Calculated properties

AuPd2V in Fmmm, No. 69
functional: PET-OMat-S (machine-learned potential)
elastic Debye temperature: 313.6 K

Ga2AlK3O6 in C2/m, No. 12
functional: PBEsol
elastic Debye temperature: 567.9 K

HfTlLiF6 in P312, No. 149
functional: PBEsol
elastic Debye temperature: 182.9 K

In3P2As in P-4m2, No. 115
functional: PBEsol
elastic Debye temperature: 273.1 K